Simulation summary

rev-vdW-DF2 run on BaSnHf2O6 (P4/mmm, #123) finished: mean electron mass = 0.65 electron masses
PBEsol run on Lu2Ge2O5 (P-3m1, #164), P = 8 GPa finished: mean electron mass = 0.31 electron masses
r2SCAN+D4 run on hexagonal La2O3 (P-3m1), +0.75% biaxial strain in the (10-10) plane (remark: doubtful) finished: mean electron mass = 1.31 electron masses
LDA (VWN) run on hafnium germanate (Cmmm, #65) finished: mean electron mass = 0.34 electron masses
PBE run on ordered Sn0.125Si0.875C (Pm, #6), [010]–[001] shear strain: +4.5% finished: mean electron mass = 0.36 electron masses
r2SCAN run on ordered Al0.5Ga1.5O3 (R3, #146), fixed Sc3AlO6 cell finished: mean electron mass = 0.23 electron masses
LAK run on Ga3Al3P5As (Pmm2, #25), ε_[100] = +1%, uniaxial (remark: doubtful) finished: mean electron mass = 0.31 electron masses
PBE+D3(BJ) run on AgSbO2 (P4mm) finished: mean electron mass = 0.63 electron masses
r2SCAN run on GeSi2O6 (C222, #21), ε_[001] = -1%, uniaxial finished: mean electron mass = 0.54 electron masses
GLLB-SC run on ScGe2SbTe5 (P3m1) finished: mean electron mass = 0.67 electron masses
r2SCAN run on ordered ZnSn0.5Si0.5O3 (R3, #146) finished: mean electron mass = 0.27 electron masses
PBEsol run on InGa4AlN6 (P3m1, #156) finished: mean electron mass = 0.16 electron masses
PBEsol run on Cs2Sn2Cl3Br3 (P4mm) finished: mean electron mass = 0.41 electron masses
rev-vdW-DF2 run on MoSeTe (P-6m2, #187) finished: mean electron mass = 0.71 electron masses
r2SCAN+rVV10 run on SbB2N3 (P6_3/mcm, #193) finished: mean electron mass = 0.28 electron masses
PBE+D3(BJ) run on Hg4GaVO8 (F222, #22), [001]–[010] shear strain: +3.6% (remark: doubtful: the differences between the cells may be largely numerical noise or rounding) finished: mean electron mass = 0.43 electron masses
PBE+SOC run on CuPt-ordered Ga2PAs (R3m) finished: mean electron mass = 0.09 electron masses
r2SCAN run on Hf2GeO6 (P-3m1), on the lattice of Hf2ZrO6 finished: mean electron mass = 0.77 electron masses
PBE run on ordered Al0.5In0.5N (Cm, #8) finished: mean electron mass = 0.16 electron masses
vdW-DF-cx run on InScO3 (P3m1, #156), ε_biax = +1.2% in the (11-20) plane finished: mean electron mass = 0.34 electron masses
rSCAN run on KAlGeO4 (P31c, #159), fixed KAlSiO4 cell finished: mean electron mass = 0.48 electron masses
PBE+D3(BJ) run on Ca3Ga2O5Cl2 (I4/mmm, #139) finished: mean electron mass = 0.39 electron masses
AM05 run on InGaO3 (R3c, #161) finished: mean electron mass = 0.18 electron masses
LDA run on ordered W0.5Mo0.5SeTe (P-6m2, #187) (remark: doubtful) finished: mean electron mass = 0.47 electron masses
PBEsol run on lead sulfate (Pmn2_1, #31), fixed CdSO4 cell finished: mean electron mass = 0.59 electron masses
PBEsol run on lead selenide (P6_3/mmc, #194) finished: mean electron mass = 0.22 electron masses [observed: PbSe (NaCl type, Fm-3m): electron mass = 0.3 m_e (300 K, density-of-states)]
r2SCAN+D3(BJ) run on ordered Ga0.8Al0.2P0.2As0.8 (I-4m2, #119) finished: mean electron mass = 0.10 electron masses
PBEsol run on Li2MnCl4 (Fmmm, #69), ε_biax = +1.5% in the (001) plane (remark: doubtful) finished: mean electron mass = 8.06 electron masses
WC run on ordered In0.5Al1.5O3 (Cm, #8), ε_biax = -2.25% in the (100) plane finished: mean electron mass = 0.35 electron masses
PBE run on Sr2WO5 (C2/m, #12) finished: mean electron mass = 0.78 electron masses
LDA run on K2CdF2Br2 (P4/mmm, #123) finished: mean electron mass = 0.36 electron masses
LDA run on BiPF10 (P-1, #2), ε_biax = +3% in the (010) plane finished: mean electron mass = 1.81 electron masses